Simulation summary

With SCAN+rVV10, we obtain for AlInScAg [Pmmm] (+1.5% uniaxial strain along [010]) a density of states within about 0.2 eV of the Fermi level of 0.489 states/eV per atom, a mean Fermi velocity of 6.563 10⁵ m/s, an energy relative to the unstrained cell of 1.333 meV/atom and a uniaxial stress, positive in tension of 1.796 GPa.